Task: estimate the PET-OMat-S (machine-learned potential) result for C1 Sn1 Ti3 in Pm-3m, no. 221.
Answer: bulk modulus 145 GPa

Q: What does DFT-PBEsol give for Cu1 Mo2 Rh1 in P4/mmm, no. 123?
A: The bulk modulus is 260 GPa.

Q: What does DFT-PBEsol give for Ag1 F2 Rb1 in R-3m, no. 166?
A: The bulk modulus is 18 GPa.

Task: estimate the DFT-PBEsol result for N4 Ti1 W2 Zr1 in Amm2, no. 38.
Answer: bulk modulus 329 GPa

Q: What does DFT-r2SCAN give for S2 Sc3 Te2 in C2/m, no. 12?
A: The bulk modulus is 60 GPa.

Task: estimate the DFT-r2SCAN result for ordered Mg0.25Cd0.75 in Pm-3m, no. 221.
Answer: bulk modulus 56 GPa
Experimentally, Mg0.25Cd0.75 (P63/mmc) has a bulk modulus of 40.1 GPa (Voigt average from measured stiffnesses).

Q: What does PET-OMat-S (machine-learned potential) give for Br1 I2 K2 Li1 in Immm, no. 71?
A: The bulk modulus is 12 GPa.

Task: estimate the DFT-PBEsol result for CaZrPd2 in P4/mmm.
Answer: bulk modulus 85 GPa

Task: estimate the DFT-PBEsol result for S4 Sn1 Ti1 in P2221, no. 17.
Answer: bulk modulus 14 GPa

Q: What does DFT-PBEsol give for Al1 Ga1 Pb1 Te4 in P4/nbm, no. 125?
A: The bulk modulus is 32 GPa.

Task: estimate the DFT-HSE06 result for Bi2 Cu1 La1 in P4/nmm, no. 129.
Answer: bulk modulus 61 GPa

Q: What does DFT-PBEsol give for N2 O1 Ti2 in I4/mmm, no. 139?
A: The bulk modulus is 180 GPa.

Task: estimate the SevenNet-0 (machine-learned potential) result for Ge1 In1 Pt6 in P4/mmm, no. 123.
Answer: bulk modulus 220 GPa

Task: estimate the PET-OMat-S (machine-learned potential) result for Hf2 N4 V1 Zr1 in P4mm, no. 99 (remark: not the ground state).
Answer: bulk modulus 241 GPa

Task: estimate the DFT-PBEsol result for Ba3 O2 S4 Sr3 in Cm, no. 8.
Answer: bulk modulus 51 GPa

Q: What does DFT-PBEsol give for Ni2 Pd1 Ru1 in P4/mmm, no. 123?
A: The bulk modulus is 250 GPa.